[r2SCAN meta-GGA] alpha-aluminium oxide, temperature: 300: lattice thermal conductivity in its best direction at 300 K by the Boltzmann equation in r2SCAN = 38.80 W/(m K), mean lattice thermal conductivity with one isotope of each element at 300 K by the Boltzmann equation in r2SCAN = 36.56 W/(m K), share of the heat-carrying phonons' scattering that is by four-phonon collisions at 300 K by the Boltzmann equation in r2SCAN = 3.1 %, free path beyond which half of the heat is carried at 300 K by the Boltzmann equation in r2SCAN = 51.6 nm, lattice thermal conductivity along a at 300 K by the Boltzmann equation in r2SCAN = 35.35 W/(m K), lattice thermal conductivity along b at 300 K by the Boltzmann equation in r2SCAN = 35.35 W/(m K) [measured: thermal conductivity = 30.3 W/(m K) (sapphire, single crystal, in the basal plane, 298 K)]
[r2SCAN meta-GGA] Y2Sc4O9 (space group P63cm), temperature: 300: lattice thermal conductivity in its best direction at 300 K by the Boltzmann equation in r2SCAN = 6.78 W/(m K), mean lattice thermal conductivity with one isotope of each element at 300 K by the Boltzmann equation in r2SCAN = 6.78 W/(m K), share of the heat-carrying phonons' scattering that is by four-phonon collisions at 300 K by the Boltzmann equation in r2SCAN = 4.7 %, free path beyond which half of the heat is carried at 300 K by the Boltzmann equation in r2SCAN = 35.2 nm, lattice thermal conductivity along a at 300 K by the Boltzmann equation in r2SCAN = 6.78 W/(m K), lattice thermal conductivity along b at 300 K by the Boltzmann equation in r2SCAN = 6.78 W/(m K)
[r2SCAN meta-GGA] Ba6SrTh(BO3)6 (space group R-3), temperature: 300: lattice thermal conductivity in its best direction at 300 K by the Boltzmann equation in r2SCAN = 0.93 W/(m K), mean lattice thermal conductivity with one isotope of each element at 300 K by the Boltzmann equation in r2SCAN = 0.81 W/(m K), share of the heat-carrying phonons' scattering that is by four-phonon collisions at 300 K by the Boltzmann equation in r2SCAN = 21.6 %, free path beyond which half of the heat is carried at 300 K by the Boltzmann equation in r2SCAN = 7.6 nm, lattice thermal conductivity along a at 300 K by the Boltzmann equation in r2SCAN = 0.75 W/(m K), lattice thermal conductivity along b at 300 K by the Boltzmann equation in r2SCAN = 0.75 W/(m K)
[r2SCAN+rVV10] CuAu3Ga2Al2Te8 (space group P2): lattice thermal conductivity in its best direction at 300 K by the Boltzmann equation in r2SCAN = 0.92 W/(m K)
[r2SCAN meta-GGA] Li2CuTaTe4 (space group P-42m), temperature: 300: lattice thermal conductivity in its best direction at 300 K by the Boltzmann equation in r2SCAN = 5.11 W/(m K), mean lattice thermal conductivity with one isotope of each element at 300 K by the Boltzmann equation in r2SCAN = 3.08 W/(m K), share of the heat-carrying phonons' scattering that is by four-phonon collisions in r2SCAN at 300 K = 32 %, free path beyond which half of the heat is carried at 300 K by the Boltzmann equation in r2SCAN = 91.1 nm, lattice thermal conductivity along a at 300 K by the Boltzmann equation in r2SCAN = 2.00 W/(m K), lattice thermal conductivity along b at 300 K by the Boltzmann equation in r2SCAN = 2.00 W/(m K)
[r2SCAN meta-GGA] RaLa2ZnTe5 (space group I4/mcm), temperature: 300: lattice thermal conductivity in its best direction at 300 K by the Boltzmann equation in r2SCAN = 0.57 W/(m K), mean lattice thermal conductivity with one isotope of each element at 300 K by the Boltzmann equation in r2SCAN = 0.55 W/(m K), share of the heat-carrying phonons' scattering that is by four-phonon collisions at 300 K by the Boltzmann equation in r2SCAN = 12.7 %, free path beyond which half of the heat is carried at 300 K by the Boltzmann equation in r2SCAN = 11.1 nm, lattice thermal conductivity along a at 300 K by the Boltzmann equation in r2SCAN = 0.57 W/(m K), lattice thermal conductivity along b at 300 K by the Boltzmann equation in r2SCAN = 0.57 W/(m K)
[r2SCAN meta-GGA] Mg2GaSbN4 (space group I-4), temperature: 300: lattice thermal conductivity in its best direction at 300 K by the Boltzmann equation in r2SCAN = 58.91 W/(m K), mean lattice thermal conductivity with one isotope of each element at 300 K by the Boltzmann equation in r2SCAN = 57.35 W/(m K), share of the heat-carrying phonons' scattering that is by four-phonon collisions at 300 K by the Boltzmann equation in r2SCAN = 2.2 %, free path beyond which half of the heat is carried at 300 K by the Boltzmann equation in r2SCAN = 287.4 nm, lattice thermal conductivity along a at 300 K by the Boltzmann equation in r2SCAN = 53.36 W/(m K), lattice thermal conductivity along b at 300 K by the Boltzmann equation in r2SCAN = 53.36 W/(m K)
[r2SCAN meta-GGA] PdSe2 (space group C2/c): lattice thermal conductivity in its best direction at 300 K by the Boltzmann equation in r2SCAN = 11.47 W/(m K), share of the lattice thermal conductivity in r2SCAN at 300 K that is left in grains of 50 nm = 51 %